Computed values

formula & symmetry & system & theory & remark & result \\
\hline
α-Al$_{2}$O$_{3}$ & - & platinum-on-aluminum substitution (Pt$_{\mathrm{Al}}$), charge 0, spin 1/2, about C1 symmetry, nucleus: O with 3 Al at 1.86 to 2.04 Å and 1 Pt at 2.03 Å, 2.03 Å from the atom with the most spin & DD-PBE0 on HSE06 geometries & - & a$_{iso}$(¹⁷O) -16.6 MHz; electron–nuclear dipolar coupling constant T for ¹⁷O (A∥ = A$_{iso}$ + 2T) -3.96 MHz; electric quadrupole interaction constant eQV_zz/h of O-17 -4.34 MHz; spin density integrated over the atom's Voronoi cell 0.017 electrons \\
the aqueous cleavage of the Hf-O bond of Hf(OH)3-OZr(OH)3 (a cluster model of doped or mixed HfO2) by acid hydrolysis with H3O⁺ & - & 3 further explicit waters, etchant at 1 mol/L, hydrolysis & LC-ωPBE-D3(BJ)/SMD//B3LYP-D4 & this method missed its lab check; a lower path may exist; the metal has fewer neighbors than in many solids, so may react far more easily than its film; the metal may hold too few waters; ωB97M-V's barriers on metals are below measured ones; forms with a further bridge, which can be much lower, were left out & log10(k$_{Eyring}$/s⁻¹) per bond at 25 °C with 1 mol/L etchant 1.3 \\
a-InGaZnO (In:Ga:Zn = 3:1:2) & - & Zn atom (bonded to 4 O; 3.42 Å from the defect) at an O vacancy (charge +2; the missing O was bonded to 2 In, 1 Ga and 1 Zn; nearest metals In at 1.9 Å, Ga at 2.0 Å, In at 2.6 Å, In at 2.9 Å and Zn at 3.2 Å) & LAK on r2SCAN geometries & such values missed their lab check; a learned potential made the glass; includes a lasting rearrangement of the glass; the sign means little, as η is near 1 & ⁶⁷Zn quadrupolar coupling constant C_Q 5.2 MHz \\
gaseous CF2C(OH)CHC(CF3)OH & - & 10 Pa in 100 Pa of N2 & unimolecular rate theory on ωB97M-V//PBE0-D3(BJ) & this method missed its lab check on main-group rates; faster routes may be missing & log10 of the total first-order rate constant for one-step unimolecular decomposition, in s⁻¹, at 100 °C -12.7; log10 of the total first-order rate constant for one-step unimolecular decomposition, in s⁻¹, at 200 °C -7.1; log10 of the total first-order rate constant for one-step unimolecular decomposition, in s⁻¹, at 300 °C -3.5; log10 of the total first-order rate constant for one-step unimolecular decomposition, in s⁻¹, at 400 °C -1.0; thermal decomposition temperature, defined by k = 0.01 s⁻¹ for total one-step unimolecular decomposition 355 °C \\
the reaction CH3CHCH2* → CH2CHCH2* + H* on Pt(111) & - & - & rev-vdW-DF2 & this method missed its lab check & E$_{TS}$ − E$_{IS}$, with the adsorbed reactant as initial state 0.75 eV; transition-state energy relative to the gas-phase reactant -0.75 eV \\
H_i defect in amorphous In-Ga oxide, cation ratio In:Ga = 1:2 & - & 180-atom supercell, sample 4 & HSE06 + transition-state theory with r2SCAN prefactors & a learned potential made the glass; the activation energy is too high, to judge by measurements & log10(D [cm²/s]) (q = +1, T = 100 °C) -21.6; log10(D [cm²/s]) (q = +1, T = 200 °C) -17.4; log10(D [cm²/s]) (q = +1, T = 300 °C) -14.6; log10(D [cm²/s]) (q = +1, T = 400 °C) -12.6 \\
beta-Ga2O3 & C2/m & Zn on Ga's site, on the Ga site with 4 O neighbours at a mean 1.84 Å, net spin 2 μB at charge +1 and 1 μB at charge 0, in a metastable form at charge 0 & DD-r2SCAN & such barriers missed their lab check, and real ones can be far lower & Marcus electron-capture barrier, q = +1 1.48 eV \\
interstitial O near the interface of amorphous ZrO2 on amorphous SiO2 & - & 0.8 Å into the amorphous ZrO2 from interface 1, bonded to 2 O at charge +2, bonded to 3 Zr at charge -2, Fermi level at the VBM of amorphous ZrO2, against O2 molecules & r²SCAN & one site in one model; the defect moves or rebonds away from this site; not checked against measurements & defect formation energy in charge state 0 0.90 eV \\
dissociation of adsorbed CH$_{3}$CH$_{2}$I into adsorbed CH$_{2}$CH$_{2}$I and H on I-precovered Rh(111) (5.0 I atoms per nm²) & - & 1.01 nm² of surface per periodic cell & harmonic transition-state theory on rev-vdW-DF2 & this method missed its lab check on clean surfaces' barriers; an adsorbed state may be short-lived & log₁₀(k_−1/s⁻¹), reverse step, per site with θ = 1 for each reacting adsorbate, T = 300 °C 9.0 \\
amorphous Al2O3 between Mo(110) electrodes with 6.2 more O per nm² & - & Mo atom (bonded to 1 O at 2.47 Å, 1 Cl at 2.48 Å and 9 Mo at 2.53 to 3.23 Å; bonded to the added Cl; in the electrode's outer plane) at interstitial Cl (2.2 Å into the amorphous Al2O3 from the electrode's outer plane) in a stack & LAK ΔSCF on r2SCAN geometries & atoms' shifts narrowly missed their lab check; one small model of the interface; the stack has a lower, rebuilt form; includes a wider rearrangement of the stack & Mo 3d binding energy shift with respect to the same atom without the defect -0.39 eV \\
single V atom adsorbed on Au(111) & - & - & transition-state theory on PBEsol with r2SCAN+rVV10's prefactor & the same calculation in r2SCAN+rVV10 missed its lab check on barriers; only a scale, as the barrier is under 3 kT & hopping rate per path in the easiest direction at 25 °C 4e+11 s⁻¹; hopping rate per path in the easiest direction at 100 °C 5.8e+11 s⁻¹; hopping rate per path in the easiest direction at 250 °C 8.9e+11 s⁻¹; hopping rate per path in the easiest direction at 400 °C 1.1e+12 s⁻¹ \\
a Ge dangling bond (backed by two Ge and one Si) near the interface of SiO2 on relaxed Si0.25Ge0.75(001) & - & 0.5 Å into the Si0.25Ge0.75 from interface 2, total charge 0, reaction: Ge-H → bare Ge + H on a nearby anion & r2SCAN + transition-state theory with a kT/h prefactor & one path at one site in one model; the same calculation in HSE06 missed its lab check & log₁₀ of the forward reaction rate (s⁻¹) including zero-point energy at 125 °C -19.9; log₁₀ of the forward reaction rate (s⁻¹) including zero-point energy at 400 °C -6.3; log10 k$_{r}$ (s⁻¹, ZPE-corrected, T = 125 °C) 5.5; log10 k$_{r}$ (s⁻¹, ZPE-corrected, T = 400 °C) 8.8 \\
orthorhombic Mo$_{2}$C & Pbcn & beryllium-on-carbon substitution (Be$_{\mathrm{C}}$), chemical-potential range limited by precipitation of the pure elements or by vacancies forming spontaneously, without other compounds as competing phases & PBEsol on r2SCAN geometries & not checked against measurements & defect formation energy of dissolved Be, Mo-rich chemical potentials, bulk Be reference 1.50 eV; defect formation energy of dissolved Be, C-rich chemical potentials, bulk Be reference 2.11 eV \\
wet hydrolysis step breaking the Si–C bond of SiF$_{3}$–C$_{2}$H$_{5}$, a low-k film cluster model with or without prior plasma exposure & - & pure water, 3 explicit water molecules added, via the associative pathway & r2SCAN-D4/SMD//B3LYP-D4 & this method missed its lab check & Gibbs free energy barrier at 25 °C (largest rise from the reactants or any preceding minimum) 128.9 kJ/mol; lg(k/s⁻¹) per bond from Eyring theory in pure H2O at 25 °C -9.8 \\
α-cristobalite SiO2(101) with 4.9 Si-H per nm² & - & O atom (in HO2; bonded to H and O) of reacted O2 (turned into HO2 (with H from the slab, on Si)), coverage 0.61 per nm² & r2SCAN on r2SCAN+rVV10 geometries & other products may be lower & ground-state partial charge on O from Bader analysis -0.64 e \\
otherwise H-terminated Ge(110) & - & reaction Br* + H* → HBr(g) (recombinative desorption) at two top atoms that face each other across a trough (Ge-Br and Sn-H), cell cross-section 1.36 nm² parallel to the surface & r2SCAN+rVV10 & this method missed its lab check on barriers; no saddle was found & activation energy 2.21 eV; energetic span of the reaction path, desorption included (largest rise from any state to a later one) 2.21 eV \\
Si(100)-(2×1) with coadsorbed OH and H (one pair per dimer, all OH along one edge of the dimer row) & - & band of the bend of OH bonded to Si (mixed with the Si-O stretch of OH bonded to Si; motion of the slab's own bonds; one mode per cell) at the reacting site after the step O-H* + HfCl4 → O-HfCl3* + HCl, cell covering 1.2 square nanometres & PBEsol & not checked against measurements; the product may have lower forms & IR intensity per cell from the dynamic dipole normal to the surface 3.5 km/mol \\
HfO$_{2}$/SiO$_{2}$/(001) Si heterostructure & - & O atom (bonded to 3 Hf at 2.05 to 2.08 Å; 1.4 Å from the defect's centre; 2.6 Å into the amorphous HfO2 from the SiO2/HfO2 interface nearest the channel's upper face) at an O vacancy (charge 0; 1.6 Å into the amorphous HfO2 from the SiO2/HfO2 interface nearest the channel's upper face) in a stack & HSE06 ΔSCF & atoms' shifts narrowly missed their lab check; one small model of the interface; atoms move off their sites; the defect has rebonded away from its first site; includes this model's interface dipole & ΔBE of O 1s (reference: mean line inside the a-SiO$_{2}$ on top of the channel, defect absent) -1.26 eV \\
NbSi2 & P6222 & B migration by the interstitial mechanism, at the highest saddle for diffusion in three dimensions, B next to 1 Si and 1 Nb & r²SCAN & - & lower local-mode energy ħω_⊥ of boron transverse to the path (frozen host) 49 meV; higher vibrational energy ħω of B perpendicular to the migration path (host atoms fixed) 126 meV \\
amorphous-phase In$_{2}$O$_{3}$ & - & In atom (with a share of the trapped electrons; neighbours O at 2.10, 2.20, 2.27 and 2.29 Å; nearest metal In at 2.83 Å; 3.26 Å from the defect) at interstitial H (charge -1; as a hydroxyl; nearest metals In at 2.6 Å, In at 2.7 Å, In at 2.9 Å, In at 3.2 Å and In at 3.2 Å) & HSE06 on r2SCAN geometries & such values missed their lab check, which had only other elements; a learned potential made the glass; metals trap two of the electrons, and in HSE06 such forms are almost never as stable as charge +1; includes a lasting rearrangement of the glass & QCC C_Q for In-115 -242 MHz; EFG asymmetry parameter η 0.30 \\
the aqueous cleavage of the Si-O bond of Si(OSiH3)F2-OSiH3 (a cluster model of SiO2) by H3PO4 & - & 6 further explicit waters, etchant at 1 mol/L, associative path & r2SCAN-D4/SMD//B3LYP-D4 & this method missed its lab check & Gibbs free energy change from the separated reactants to the product complex at 25 °C 40.1 kJ/mol \\
AlN & - & boron–carbon complex (B$_{\mathrm{Al}}$–C$_{\mathrm{N}}$), charge 0, C1 but nearly Cs symmetry, atom: the defect's C, with 1 B and 3 Al as neighbours & r²SCAN & - & largest wavenumber from the one-atom partial Hessian (rest of the lattice frozen) 715 1/cm; Einstein wavenumber along the intermediate principal axis (all other atoms fixed) 606 1/cm; Einstein-oscillator wavenumber ν̃_E for one atom vibrating along its axis of smallest force constant in an otherwise rigid lattice 499 1/cm \\
tetragonal CuAl$_{2}$ & I4/mcm & vanadium-on-copper substitution & PBEsol on r2SCAN geometries & not checked against measurements & solution energy of V relative to bulk V and bulk Cu 1.24 eV \\
gas-phase ligand exchange Ir(EtCp)(CO)2 + AlCl3 → IrCl(CO)2 + Al(EtCp)Cl2 & - & - & transition-state theory with Eckart tunneling on PW6B95-D3(BJ)//ωB97X-D3(BJ) & not checked against measurements; in ωB97M-V at 300 °C it's limited by the products' separation, so only an upper bound; the pair may be trapped as a complex & log10 k$_{HPL}$ at 100 °C (k in cm³/molecule/s) -27.8; log10 k$_{HPL}$ at 200 °C (k in cm³/molecule/s) -23.7; log10 k$_{HPL}$ at 300 °C (k in cm³/molecule/s) -21.1; log10 k$_{HPL}$ at 400 °C (k in cm³/molecule/s) -19.3 \\
A-type La$_{2}$O$_{3}$ & - & nickel-on-lanthanum substitution (Ni$_{\mathrm{La}}$), charge +1, spin 2, about Cs symmetry, nucleus: O with 1 Ni at 1.93 Å and 3 La at 2.35 Å, 1.93 Å from the atom with the most spin & HSE06 & a lower, rearranged state exists & ¹⁷O HFC principal value A$_{ii}$ (lowest in magnitude) -6.99 MHz; ¹⁷O A-tensor eigenvalue of intermediate magnitude -7.03 MHz; principal component of A(¹⁷O) with the largest absolute value -25.7 MHz; core contribution to the ¹⁷O Fermi contact term 5.92 MHz \\
a-Ga-Zn-O (cation ratio Ga:Zn = 1:5) & - & Zn atom (bonded to 4 O at 1.94 to 2.10 Å), melt-quench model no. 7, without defects & LAK on r2SCAN geometries & such values missed their lab check; a learned potential made the glass; the sign means little, as η is near 1 & ⁶⁷Zn quadrupolar coupling constant C_Q 26.1 MHz \\
hexagonal Zr & P6$_{3}$/mmc & Fe_Zr at the prismatic ⟨a⟩ edge dislocation, b = 1/3⟨11-20⟩, ξ ∥ [0001], gliding on (1-100), periodic images of the defect 10.2 Å apart along the line & PBEsol & - & d$_{NN}$(Fe) in the bulk 3.06 Å; Lowdin charge of Fe, bulk 0.55 e; Hirshfeld magnetic moment of Fe in the bulk 2.64 μB \\
gaseous Cr(CO)4(SMe2) & - & name: tetracarbonyl(dimethyl sulfide)chromium & G0W0@ωB97X-D3(BJ)//ωB97X-D3(BJ) & not checked against measurements & binding energy of occupied level 13 counted down from the HOMO, degenerate levels counted once 15.4 eV; binding energy of occupied level 14 counted down from the HOMO, degenerate levels counted once 15.7 eV; binding energy of occupied level 15 counted down from the HOMO, degenerate levels counted once 15.7 eV; binding energy of occupied level 16 counted down from the HOMO, degenerate levels counted once 16.2 eV; binding energy of occupied level 17 counted down from the HOMO, degenerate levels counted once 16.4 eV; binding energy of occupied level 18 counted down from the HOMO, degenerate levels counted once 17.9 eV \\
WF$_{6}$ adsorbed on the silicon-terminated (112) face of tetragonal WSi$_{2}$ already covered with 14.5 fluorine atoms per square nanometer & - & 1.24 nm² of surface per periodic cell & optB88-vdW//rev-vdW-DF2 & the same calculation in rev-vdW-DF2 missed its lab check on clean surfaces; the surface itself rearranges; the layer rearranges into a lower form than its reference; may include a further rebuilding of the surface & adsorption energy ΔE$_{ads}$ (exothermic negative) -0.55 eV \\
NH$_{2}$ on unpassivated TiC(100) & - & associative (non-dissociative) adsorption at 0.82 nm⁻² & r2SCAN+rVV10 & - & Bader charge on the adsorbate (net, positive for electron loss) -0.39 e; adsorbate-induced work-function shift, Δφ -0.50 eV; absolute Hirshfeld spin moment of the adsorbate 0.00 μB \\
monoclinic ZrO$_{2}$ & - & silicon–vacancy complex (Si$_{\mathrm{Zr}}$–V$_{\mathrm{O}}$), charge +2, at a 4-fold site of O and a 3-fold site of O, C1 symmetry, local vibrational mode: the highest of 2, mainly a stretch of O-Si & r²SCAN & its lab check passed, but had no case like this; may lie within the host's longitudinal optical band & harmonic vibrational frequency 848 1/cm; harmonic vibrational frequency with silicon-30 substituted for the defect's silicon-28 atom 843 1/cm; harmonic frequency ω with an O atom 1.66 Å away from the defect's Si labeled as ¹⁸O instead of ¹⁶O 816 1/cm \\
chlorinated rutile TiO2(110), with 2.6 terminal Cl and 2.6 bridging Cl per nm² & - & surface Ti atom (bonded to 5 O, and to O of the adsorbate; 2.5 Å below the adsorbate-free surface's top heavy atom) beside intact adsorbed HCOOH, coverage 0.87 per nm² & HSE06 ΔSCF on r2SCAN+rVV10 geometries & its lab check passed, but had no case like this; the substrate's Ti line converged slowly; less sure, as electrons probably drifted into a level that the hole pulls down; less sure for a transition metal in a compound & Ti 2p3/2 chemical shift referenced to the substrate's own Ti 2p3/2 line 0.17 eV \\